Formula, Space group, Theory, Formation energy E_f at the RPA level [eV/atom], measured
rocksalt LaN, "Fm-3m, No. 225", the RPA on formation and cohesion (on r2SCAN's orbitals), -1.367, formation enthalpy -72 kcal/mol (NaCl type)